Computed values

Compound & Symmetry & Case & Method & Result \\
\hline
CoInSb & F4̄3m & - & HSE06 & DOS near EF (about ±0.2 eV) 0.473 states/eV per atom; average vF 6.895 10⁵ m/s \\
ScCuNiSn & F4̄3m & - & r2SCAN & DOS near EF (about ±0.2 eV) 0.385 states/eV per atom; average vF 4.544 10⁵ m/s; direction-averaged ωp 3.815 eV; directionally averaged resistivity–mean free path product 16.52 10⁻¹⁶ Ω m² \\
LaPdGa & P6̄m2 & - & optB88-vdW & DOS near EF (about ±0.2 eV) 0.806 states/eV per atom; average vF 4.401 10⁵ m/s \\
BaMgIn₃ & I4̄m2 & - & LDA (VWN) & DOS near EF (about ±0.2 eV) 0.341 states/eV per atom \\
YCo2Zn & R3m & - & r2SCAN & DOS near EF (about ±0.2 eV) 0.438 states/eV per atom; average vF 4.329 10⁵ m/s; spin polarization ratio near the Fermi energy 28.94 %; maximum local spin moment 1.768 μB \\
Ni₂CuTi & I4/mmm & - & r2SCAN & DOS near EF (about ±0.2 eV) 0.429 states/eV per atom; average vF 4.106 10⁵ m/s; direction-averaged ωp 4.355 eV; in-plane Drude plasma frequency 3.958 eV; Drude plasma frequency for light polarized along c 5.056 eV; directionally averaged resistivity–mean free path product 12.20 10⁻¹⁶ Ω m² \\
PtCd₃ & P4/mmm & at the lattice parameters of PtAu₃ & BEEF-vdW & DOS near EF (about ±0.2 eV) 0.323 states/eV per atom \\
TiAgB & Cmcm & -1.2% biaxial strain in the (100) plane & TM & DOS near EF (about ±0.2 eV) 0.382 states/eV per atom; average in-plane normal stress (+ tensile, − compressive) -3.384 GPa \\
Ti₂N (dititanium nitride) & R3̄m & at the lattice parameters of Mo₂N & TPSS & DOS near EF (about ±0.2 eV) 0.979 states/eV per atom; average vF 2.518 10⁵ m/s \\
MgYZr₂C & P4/mmm & - & PBEsol & DOS near EF (about ±0.2 eV) 0.740 states/eV per atom; arithmetic mean of the Voigt and Reuss shear moduli 73.21 GPa; modulus of elasticity (Hill average) 178.0 GPa; elastic stiffness coefficient c11 232.3 GPa; elastic stiffness coefficient c12 59.66 GPa; elastic stiffness coefficient c13 38.16 GPa \\
ZnZrNi₂ & P4/mmm & - & HSE06 & DOS near EF (about ±0.2 eV) 0.433 states/eV per atom; average vF 5.221 10⁵ m/s; arithmetic mean of the Voigt and Reuss shear moduli 39.91 GPa; modulus of elasticity (Hill average) 109.1 GPa; elastic stiffness coefficient c11 169.3 GPa; elastic stiffness coefficient c12 117.5 GPa \\
WNbCN & Pmma & - & r2SCAN+rVV10 & DOS near EF (about ±0.2 eV) 0.201 states/eV per atom \\
inverse perovskite Sc₃InN & - & uniaxial strain ∥ [111]: -3%, transverse dimensions constant & HSE06 & DOS near EF (about ±0.2 eV) 0.385 states/eV per atom; strain energy per atom 12.63 meV/atom; stress along the uniaxial loading direction (positive for tension) -7.900 GPa \\
TiSnS₃Se & Pm & - & SCAN & DOS near EF (about ±0.2 eV) 0.167 states/eV per atom \\
La₃AuZn₂ & P4/mmm & - & HSE06 & DOS near EF (about ±0.2 eV) 0.728 states/eV per atom \\
VO (vanadium(II) oxide) & R3̄m & - & LDA+SOC & DOS near EF (about ±0.2 eV) 0.664 states/eV per atom; average vF 4.809 10⁵ m/s \\